First-principles data

When Co2Ni2Cu [R3m] is calculated with DFT (PBEsol), the net spin moment is 0.86 μ_B/atom.
We ran DFT (PBEsol) on K2AgMnBr6 [C2/m, #12] (magnetic ordering: ferromagnetic) and found that its calculated band gap is 0.00 eV.
Experimentally, unstrained PbO (orthorhombic, Pbcm) has a band gap of 2.7 eV (indirect). We ran HSE06+D3 on β-lead monoxide [Pbcm, #57] ([001] axis strained uniaxially by +0.8%) and found that its calculated band gap is 3.05 eV.
We ran SCAN on Sb2Ga2S5Se [C2, #5] and found that its electron effective mass m* is 0.55 m0.
We ran DFT (PBEsol) on Mn3Ge [P63/mmc, #194] ([1-100] axis strained uniaxially by +0.8%) and found that its average lateral strain is -0.259 %.
When Nb4InSnC2 [P-6m2] is calculated with PET-OMAD-S (machine-learned potential), the C44 is 95.62 GPa, the VRH Poisson's ratio is 0.277, the vL (polycrystal) is 5.551 km/s, the vt (polycrystal) is 3.083 km/s and the elastic-constant Debye temperature TD is 409.8 K.
When Rh4NiCu5 [P3m1] is calculated with HSE06 hybrid DFT, the calculated band gap is 0.00 eV.
When AlN [Fm-3m] (-2% uniaxial strain along [110]) is calculated with rSCAN (remark: doubtful), the electron effective mass m* is 0.40 m0.
We ran DFT (PBEsol) on Ti5Ni3 [P4/mmm] (-2.4% biaxial strain in the (001) plane) and found that its near-Fermi-level density of states (DOS, window half-width ≈ 0.2 eV) is 1.070 states/eV per atom, its strain energy is 6.608 meV per atom and its direction-averaged in-plane stress σip (positive for tension) is -2.652 GPa.
We ran vdW-DF2 on Sn2HfCl8 [C2/m] (remark: doubtful) and found that its electron effective mass m* is 0.77 m0.
We ran PBEsol+DMFT on MnBr2 [P4/nbm] and found that its largest paramagnetic-state d-shell local moment at long times is 4.902 Bohr magnetons and its highest instantaneous on-site magnetic moment of the d electrons is 4.911 Bohr magnetons.
When tetragonal strontium stannate is calculated with N12 (remark: doubtful), the hole eff. mass (directional harmonic avg.) is 1.993 m0.
We ran DFT-LDA on Heusler-type trimanganese silicide (remark: doubtful: the cell isn't fully relaxed) and found that its net spin moment is 0.36 μ_B/atom.
We ran DFT (PBEsol) on Sc2Cu6Ge [C2/m, #12] (external pressure of 9 GPa) and found that its mean atomic volume is 13.3 Å³/atom.
We ran r²SCAN+D3(BJ) on GeF2O3S2 [P3121, #152] and found that its calculated band gap is 1.24 eV.
When RaCr2Bi2 [I4/mmm, #139] (external pressure of 1.5 GPa) is calculated with r2SCAN meta-GGA, the near-Fermi-level density of states (DOS, window half-width ≈ 0.2 eV) is 0.480 states/eV per atom and the maximum local spin moment is 3.962 Bohr magnetons.